Calculated properties

Formula	Case	Method	Remark	Peak recoil kinetic energy of any single Cu atom in the slab [eV]	Peak recoil kinetic energy of any single Cl atom in the slab [eV]
Cl-covered Cu(111) (9.1 Cl nm⁻², added to the bare surface)	one impact of a neutral 25 eV Ar atom, normal incidence at 0 K, aimed 0.1 Å off the highest Cu, the path missing an Cl 1.6 Å above the top by 1.83 Å and a second Cl 1.6 Å above the top by 1.97 Å	r2SCAN molecular dynamics	one trajectory, not a mean	7.75	4.00